According to PBEsol, monoclinic Mg$_{3}$Al$_{2}$N$_{4}$ (No. 15) (ε_[100] = +2.4%, uniaxial) has an electron band mass of 0.27 m0. According to PBEsol, orthorhombic ordered Mg$_{0.75}$Zn$_{0.25}$Te (No. 65) (remark: doubtful: the gap is so narrow that the bands may be inverted) has an electron band mass of 0.49 m0. At the PBEsol level, trigonal CaMg$_{2}$PBi (No. 156) (remark: doubtful) shows an electron band mass of 0.36 m0. According to PW91, trigonal Ga$_{3}$AlIn$_{2}$N$_{6}$ (No. 157) (ε_[1$\bar{1}$00] = +3%, uniaxial) has an electron band mass of 0.14 m0.